Calculated properties

Formula  Symmetry  Case  Functional  Remark  Result
CuAlGaS$_{3}$Br  Cm  -  DFT (r2SCAN)  -  lowest optical phonon at the zone centre (negative if imaginary) 54.34 cm⁻¹; mean electronic relative permittivity 5.378; long-wavelength refractive index (mean over directions) 2.319
NbRhPb  F-43m  -  DFT (LDA)  -  hole mass (harmonic mean over directions) 0.400 m_e; shear modulus (Hill average) 58.44 GPa; Young's modulus (Hill average) 157.2 GPa; elastic constant C11 248.3 GPa; elastic constant C12 130.1 GPa
Nb$_{3}$Ru  P4/mmm  -  DFT-PBEsol  -  resistivity from phonons at 300 K (in the basal plane) 7.897 μΩ cm; resistivity from phonons at 300 K (along c) 10.14 μΩ cm; electron-phonon coupling constant λ 0.301; electrons' mean free path at 300 K 12.57 nm
Al7P2As3Sb2  R3m  -  DFT-PBEsol  doubtful  static permittivity 12.0
1T-platinum disulphide  P-3m1  (10-10) in-plane biaxial strain of -3%  HSE06+D3  -  computed smallest direct gap 1.618 eV
CdZnGe$_{2}$Bi$_{4}$  I-4  -  DFT (LDA)  doubtful: it includes the strain energy of another functional's geometry  energy of formation 0.19 eV/atom
TiCrMo  Imma  -  MACE-MPA-0 (machine-learned potential)  -  transverse speed of sound in a polycrystal 2.746 km/s; elastic Debye temperature 372.6 K
Cu$_{2}$SiSe$_{2}$Te  Imm2  -  PET-MAD-S 1.6 (machine-learned potential)  without LO-TO splitting  top optical phonon 407 cm-1